BEEF-vdW predicts that ordered Rb0.5K0.5TlS (Pm) has an energy of mixing from RbTlS and KTlS in the P3m1 structure of 0.825 meV/atom.